Simulation summary

Within PBEsol+DMFT, KFeGaH6 (C2, #5) is found to have a calculated band gap of 1.21 eV.

Within HSE06, a (001)-oriented In8GaBi2 surface (Immm, #71) (8.1 Å film) is found to have a calculated band gap of 0.00 eV.

Neutral antisite Zr on the Y sublattice (6-fold site) in Y3Zr2N4 (P-3m1, #164) (36-atom cell, from the pure elements) was studied in LDA (remark: doubtful: it includes the strain energy of another functional's geometry), where its formation energy equals 0.32 eV.

Within PBEsol, a (110)-oriented B1 neptunium monotelluride surface (12.9 Å film) is found to have a surface energy of 1.04 J/m2.

Ni2AuGa (P4/mmm, #123) was studied in HSE06 (remark: doubtful: the average over energy may be far from the value at the Fermi level itself, and can even change the other way), where its density of states within about 0.4 eV of the Fermi level equals 0.290 states/eV per atom.

A sheet of WSnS4 (Pmmn) (4 layers) was studied in HISS, where its work function equals 6.36 eV.

Hf2ZrW3C6 (C2/m, #12) was studied in HSEsol, where its density of states within about 0.4 eV of the Fermi level equals 0.226 states/eV per atom.

Within r2SCAN, Sb substituting for Te (next to 1 Ga and 2 In) in a sheet of In2Ga4Te3S3 (16.7% Sb) (remark: doubtful) is found to have a work function of 5.64 eV.

A neutral Li interstitial defect in double perovskite NaLa2IrO6 (40-atom cell) was studied in r2SCAN+D3(BJ), where its calculated widest gap near the Fermi level equals 2.257 eV and its calculated gap between filled and empty levels equals 0.000 eV.

Within SOGGA, Fe3Co4Al (P4/mmm, #123) is found to have a density of states within about 0.4 eV of the Fermi level of 0.684 states/eV per atom, a spin polarisation near the Fermi level of -45.17 % and a largest spin moment on one atom of 2.747 μB.

The (110) surface of Mg3RhCu2 (P4/mmm) (11.1 Å film) was studied in r2SCAN+SOC, where its work function equals 4.13 eV.

Within r2SCAN+rVV10, I substituting for Te (site 1 of 3) in Zn7S4Te3 (R3m, #160) (1 in 9) (remark: doubtful: it includes the strain energy of another functional's geometry) is found to have a substitution energy of 1.18 eV.

LaInO3 (P21/m) was studied in r2SCAN+SOC, where its calculated band gap equals 2.93 eV.

Cd substituting for Cu in Ag3CuF8 (R-3m, #166) (1 in 4) was studied in HSE06, where its calculated widest gap near the Fermi level equals 0.569 eV, its calculated gap between filled and empty levels equals 0.148 eV, its net spin moment of the cell equals 3 μB and its largest spin moment on one atom equals 1.240 μB.

Within PBEsol, a neutral missing Cd atom (site 2 of 4) in Cd2ZnSSe2 (P3m1, #156) (36-atom cell, from the pure elements) is found to have a formation energy of 3.78 eV.

Within PBEsol, a (10-10)-oriented Ca3NiIn3Ge2 surface (P-62m, #189) (12.6 Å film) is found to have a calculated band gap of 0.00 eV.

Within PET-MAD-S 1.6 (machine-learned potential), Ag2CuAl (P4mm) (remark: doubtful: it relaxed to a cell whose proportions differ from the given one's by over 8%) is found to have a lowest optical phonon at the zone centre (negative if imaginary) of 95.03 cm⁻¹.

Within PBEsol, Ru substituting for Fe in Fe2Si3 (P-3m1, #164) (1 in 18) is found to have a density of states within about 0.4 eV of the Fermi level of 0.609 states/eV per atom.

a (11-20)-oriented NaZr2AsTe2 surface (R-3m, #166) (4.0 Å film) was studied in PBEsol, where its calculated band gap equals 0.00 eV.

Within HSE06, Fe substituting for P in Cu3PS4 (copper thiophosphate) (Pmn21, #31) (1 in 4) (remark: doubtful: it includes the strain energy of another functional's geometry) is found to have a substitution energy of 1.14 eV.

B2AsP (P-4m2) was studied in r2SCAN, where its volume equals 12.6 Å³/atom.

Al at a substitutional site (12-fold site) in A15 chromium (1 in 32) was studied in PBEsol, where its density of states within about 0.4 eV of the Fermi level equals 0.888 states/eV per atom.

a (110)-oriented Fe5Co2Pt2Ni surface (P4mm, #99) (7.6 Å film) was studied in HSE06, where its work function equals 4.68 eV.

Ge substituting for Si in YPt2Si (Pnma, #62) (1 in 8) was studied in MS0 (remark: doubtful: it includes the strain energy of another functional's geometry), where its substitution energy equals 0.18 eV.